compound & space group & case & functional & ΔM_tot of the cell on adding one Zn atom [μB] \\
\hline
HfZrN2 & R-3m & interstitial Zn & r2SCAN meta-GGA & 0.00 \\
MnNi7 & Fm-3m & Zn_i defect & r2SCAN meta-GGA & 0.73 \\